DFT results

Calculations on Co2NiCu2 [P3m1] (+1.5% uniaxial strain along [0001]) with PET-OMat-S (machine-learned potential) yield an energy relative to the unstrained cell of 1.971 meV/atom and a uniaxial stress, positive in tension of 3.742 GPa.

With DFT (PBE), we obtain for CoSbS [#198] (-1.5% [001] uniaxial strain, lateral dimensions fixed) an energy relative to the unstrained cell of 3.164 meV/atom and a uniaxial stress, positive in tension of -3.987 GPa.

With DFT (PBEsol), we obtain for ordered AlP0.5Sb0.5 [#160] (-0.5% (10-10) biaxial strain) an energy relative to the unstrained cell of 0.536 meV/atom and a mean in-plane stress, positive in tension of -0.662 GPa.

Calculations on CsI [#225] (+3% biaxial strain parallel to (001), zero out-of-plane strain) with PET-MAD-S 1.6 (machine-learned potential) yield an energy relative to the unstrained cell of 6.837 meV/atom and a mean in-plane stress, positive in tension of 0.565 GPa.

Calculations on Al4Sb3As [Amm2] (+1.6% biaxial strain in the (001) plane, other dimensions held) with PBE+D3 yield an energy relative to the unstrained cell of 5.441 meV/atom and a mean in-plane stress, positive in tension of 1.871 GPa.

With DFT (LDA), we obtain for ordered MoS0.5SeTe0.5 [#156] (+1.6% (0001) biaxial strain) an energy relative to the unstrained cell of 6.657 meV/atom and a mean in-plane stress, positive in tension of 3.454 GPa.

Calculations on NbTi3O8 [C2/m] (+1.2% biaxial strain in the (100) plane) with DFT (r2SCAN) yield an energy relative to the unstrained cell of 2.942 meV/atom and a mean in-plane stress, positive in tension of 3.829 GPa.

With DFT (PBE), we obtain for a sheet of PbCl2 (-0.5% uniaxial strain along a shortest lattice vector) an energy relative to the unstrained cell of 0.076 meV/atom and a uniaxial stress, positive in tension of -0.090 N/m.

Calculations on ordered W0.75Mo0.25S1.75Se0.25 [#156] (+1% (0001) biaxial strain) with MACE-MPA-0+D3(BJ) (machine-learned potential) yield an energy relative to the unstrained cell of 3.328 meV/atom and a mean in-plane stress, positive in tension of 2.888 GPa.

With DFT (r2SCAN), we obtain for RbBr [#221] (+6.75% [001]/[110] shear strain) an energy relative to the unstrained cell of 3.934 meV/atom and a shear stress of 0.537 GPa.

With PET-OMAD-S (machine-learned potential), we obtain for Ca4Cd4As3PCl4 [#187] (+1% (0001) biaxial strain) an energy relative to the unstrained cell of 2.148 meV/atom and a mean in-plane stress, positive in tension of 1.194 GPa.

Calculations on Ni3Pd2Co [#5] (-3% [001] uniaxial strain, lateral dimensions fixed) with MACE-MPA-0 (machine-learned potential) yield an energy relative to the unstrained cell of 10.32 meV/atom and a uniaxial stress, positive in tension of -9.025 GPa.

With PET-OMat-S (machine-learned potential), we obtain for CeLaH6 [#166] (-2.4% (11-20) biaxial strain) an energy relative to the unstrained cell of 5.794 meV/atom and a mean in-plane stress, positive in tension of -3.865 GPa.

Calculations on In3Au2Sb [#160] (-1.5% (0001) biaxial strain) with DFT (PBE) (remark: doubtful) yield an energy relative to the unstrained cell of 2.064 meV/atom.

Calculations on NiFeMn2 [#99] (under uniaxial strain of +4.5% in the [100] direction) with MEAM (force field) yield an energy relative to the unstrained cell of 9.372 meV/atom and a uniaxial stress, positive in tension of 5.056 GPa.

With GFN1-xTB (tight binding), we obtain for Ti5CN4 [C2/m] (-3% biaxial strain in the (001) plane, other dimensions held) an energy relative to the unstrained cell of 30.73 meV/atom and a mean in-plane stress, positive in tension of -19.47 GPa.

With DFT (PBE), we obtain for half-Heusler PtYSb (+2% biaxial strain parallel to (001), zero out-of-plane strain) an energy relative to the unstrained cell of 12.42 meV/atom and a mean in-plane stress, positive in tension of 4.000 GPa.

Calculations on zinc blende GaN [#216] (+2.4% (001) biaxial strain) with DFT (LDA) yield an energy relative to the unstrained cell of 9.900 meV/atom and a mean in-plane stress, positive in tension of 5.735 GPa.

Calculations on 4H-ZnS [P63mc] (+1.5% biaxial strain in the (0001) plane) with CHGNet 0.3.0+D3(BJ) (machine-learned potential) yield an energy relative to the unstrained cell of 3.789 meV/atom and a mean in-plane stress, positive in tension of 2.044 GPa.

With PET-OMat-S (machine-learned potential), we obtain for Co5Pd [#187] (+1.2% (11-20) biaxial strain) an energy relative to the unstrained cell of 3.440 meV/atom and a mean in-plane stress, positive in tension of 3.889 GPa.

Calculations on ZrGeO4 [#119] (+1.5% (110) biaxial strain) with DFT (PBE) yield an energy relative to the unstrained cell of 3.593 meV/atom and a mean in-plane stress, positive in tension of 2.933 GPa.

Calculations on Sn2GeSeTe2 [#164] (+1.2% [0001]/[1-100] shear strain) with optB88-vdW yield an energy relative to the unstrained cell of 0.601 meV/atom and a shear stress of 0.527 GPa.

Calculations on Ba2SnTiO6 [P4/mmm] (+1.5% biaxial strain in the (001) plane) with DFT (PBE) yield an energy relative to the unstrained cell of 5.201 meV/atom and a mean in-plane stress, positive in tension of 4.057 GPa.

Calculations on Ti3HfCN3 [R3m] (+2% biaxial strain in the (0001) plane, other dimensions held) with PET-OMat-S (machine-learned potential) yield an energy relative to the unstrained cell of 15.33 meV/atom and a mean in-plane stress, positive in tension of 11.44 GPa.

With MACE-MPA-0 (machine-learned potential), we obtain for W2MoSi6 [C2/m] (+1% biaxial strain in the (010) plane) an energy relative to the unstrained cell of 4.952 meV/atom and a mean in-plane stress, positive in tension of 5.795 GPa.

With r2SCAN+rVV10, we obtain for Sn5Ge3O8 [Imm2] (+2.25% biaxial strain in the (001) plane, other dimensions held) an energy relative to the unstrained cell of 10.74 meV/atom and a mean in-plane stress, positive in tension of 4.558 GPa.

With DFT (LDA), we obtain for Cd2Sb2Te5 [#164] (under uniaxial strain of +1.5% in the [11-20] direction) an energy relative to the unstrained cell of 0.892 meV/atom and a uniaxial stress, positive in tension of 0.764 GPa.

Calculations on AlInCdO4 [#160] (+2.25% [11-20]/[0001] shear strain) with PET-OMat-S+D3(BJ) (machine-learned potential) yield an energy relative to the unstrained cell of 0.427 meV/atom and a shear stress of 0.588 GPa.

With MACE-MPA-0 (machine-learned potential), we obtain for Pt2CoNi [#65] (+2% biaxial strain parallel to (010), zero out-of-plane strain) an energy relative to the unstrained cell of 16.18 meV/atom and a mean in-plane stress, positive in tension of 9.069 GPa.

With CHGNet 0.3.0 (machine-learned potential), we obtain for BaSrTi2O6 [Pmm2] (+1.5% uniaxial strain along [100]) an energy relative to the unstrained cell of 1.614 meV/atom and a uniaxial stress, positive in tension of 2.618 GPa.

With PET-OMat-S (machine-learned potential), we obtain for CoFeB [#38] (under uniaxial strain of +1.5% in the [100] direction) an energy relative to the unstrained cell of 1.909 meV/atom and a uniaxial stress, positive in tension of 4.504 GPa.

With EAM (force field), we obtain for AgW3 [#10] (under uniaxial strain of -3% in the [010] direction) an energy relative to the unstrained cell of 14.57 meV/atom and a uniaxial stress, positive in tension of -9.100 GPa.